Computed values

[HSE06] Mg4VO5 (space group I4/m): largest local moment = 2.20 Bohr magnetons, volume magnetization μ_0M = 0.00 T, magnetic energy difference ΔE = E_other − E_FM (lowest-energy other order) = -41 meV per magnetic atom
[r²SCAN] Ti5CuSb2 (space group I4/mcm, #140): largest local moment = 0.37 Bohr magnetons, volume magnetization μ_0M = 0.00 T, absolute spin polarisation at the Fermi level = 0.00 %, magnetic energy difference ΔE = E_other − E_FM (lowest-energy other order) = -4 meV per magnetic atom